First-principles data

We ran optB88-vdW//rev-vdW-DF2 on the decomposition of surface-bound SiH4 to surface-bound SiH3 and H on Rh(111) with 7.0 coadsorbed Cl atoms per nm² (1.01 nm² surface supercell) (remark: not checked against measurements; an adsorbed state may be short-lived; it may split as it lands) and found that its Δ_rE for separately adsorbed species is -0.06 eV.
We ran optB88-vdW//rev-vdW-DF2 on the reaction Ti(C6H6)2(g) + 9/2 [AlH(CH3)2]2(g) → Al3Ti(s) + 6 Al(CH3)3(g) + 2 C6H6(g) + 9/2 H2(g) (remark: this method missed its lab check, putting depositions too far uphill) and found that its electronic energy change of the reaction, ΔE is 1.93 eV, its free energy change of the reaction at 200 °C, 1 bar of each gas is -3.00 eV, its free energy change of the reaction at 300 °C, 1 bar of each gas is -3.95 eV and its free energy change of the reaction at 400 °C, 1 bar of each gas is -4.90 eV.